Simulation summary

Task: estimate the hybrid DFT (HSE06) result for LaCeTiAlO6 (R3).
Answer: net magnetic moment μ 0.20 μB per atom